Simulation summary

compound & symmetry & case & method & remark & result \\
\hline
Ni$_{4}$Si$_{3}$Ge & Pm, no. 6 & -2.25% biaxial strain in the (001) plane, other dimensions held & PBE & - & D(E) averaged from about 0.2 eV below to about 0.2 eV above E$_{F}$ 0.297 states/eV per atom; elastic strain energy 16.06 meV atom⁻¹; mean in-plane stress (negative in compression) -9.547 GPa \\
BaHfP$_{2}$ & R-3m, no. 166 & at 1.5 GPa & LDA+U & - & D(E) averaged from about 0.2 eV below to about 0.2 eV above E$_{F}$ 0.196 states/eV per atom; mean magnitude of the group velocity on the Fermi surface 5.782 10⁵ m/s \\
ZnSnN$_{2}$ & P-6m2, no. 187 & - & LDA & - & D(E) averaged from about 0.2 eV below to about 0.2 eV above E$_{F}$ 0.267 states/eV per atom; mean magnitude of the group velocity on the Fermi surface 3.123 10⁵ m/s \\
B2 NiGa & Pm-3m & -3% biaxial strain in the (110) plane, other dimensions held & LDA & - & D(E) averaged from about 0.2 eV below to about 0.2 eV above E$_{F}$ 0.378 states/eV per atom; mean magnitude of the group velocity on the Fermi surface 7.936 10⁵ m/s; elastic strain energy 32.73 meV atom⁻¹; mean in-plane stress (negative in compression) -16.26 GPa \\
K$_{2}$TaBiO$_{6}$ & Pm, no. 6 & on the lattice of K2TaNbO6 & revTPSS & - & D(E) averaged from about 0.2 eV below to about 0.2 eV above E$_{F}$ 0.079 states/eV per atom \\
LiCaGa & P-6m2, no. 187 & - & PBEsol & - & D(E) averaged from about 0.2 eV below to about 0.2 eV above E$_{F}$ 0.841 states/eV per atom; G$_{H}$ 13.50 GPa; Hill Young's modulus E$_{H}$ 34.94 GPa; c$_{11}$ 61.01 GPa; c$_{12}$ 26.94 GPa; c$_{13}$ 14.49 GPa \\
Co$_{2}$Pd & Cmcm, no. 63 & spins ferromagnetic & LDA & - & D(E) averaged from about 0.2 eV below to about 0.2 eV above E$_{F}$ 0.843 states/eV per atom; DOS spin polarization near E$_{F}$ -63.20 %; maximum spin magnetic moment on a single atom 1.750 μB \\
ZrSnTe$_{4}$ & P2/m, no. 10 & - & rSCAN & doubtful & D(E) averaged from about 0.2 eV below to about 0.2 eV above E$_{F}$ 0.388 states/eV per atom \\
MnCoNi$_{6}$ & P4/mmm, no. 123 & +0.8% biaxial strain in the (001) plane & PBE & - & D(E) averaged from about 0.2 eV below to about 0.2 eV above E$_{F}$ 1.149 states/eV per atom; DOS spin polarization near E$_{F}$ -61.82 %; maximum spin magnetic moment on a single atom 3.188 μB \\
BaCoSnTe$_{4}$ & I-4, no. 82 & - & PBEsol & doubtful & D(E) averaged from about 0.2 eV below to about 0.2 eV above E$_{F}$ 0.226 states/eV per atom; DOS spin polarization near E$_{F}$ -73.41 % \\
Co$_{2}$PtCu$_{4}$ & R3m, no. 160 & -1.2% biaxial strain in the (0001) plane & PBEsol & - & D(E) averaged from about 0.2 eV below to about 0.2 eV above E$_{F}$ 0.762 states/eV per atom; DOS spin polarization near E$_{F}$ -56.40 %; maximum spin magnetic moment on a single atom 1.724 μB; elastic strain energy 4.722 meV atom⁻¹; mean in-plane stress (negative in compression) -5.242 GPa \\
Ta4MoC5 & R-3m & +1.5% biaxial strain in the (10-10) plane, other dimensions held & BLYP & - & D(E) averaged from about 0.2 eV below to about 0.2 eV above E$_{F}$ 0.380 states/eV per atom \\